DFT results

r2SCAN+rVV10 run on SnCsH (P21/m, no. 11) finished: mean atomic volume = 33 Å³/atom
r2SCAN+U run on Ca2MnB2O6 (C2/m, no. 12) finished: mean atomic volume = 11 Å³/atom
DFT-r2SCAN run on AgNiLa6 (I4/mmm, no. 139) finished: mean atomic volume = 32 Å³/atom
r2SCAN+rVV10 run on UMgNa2Se4 (P2/m, no. 10) finished: mean atomic volume = 24 Å³/atom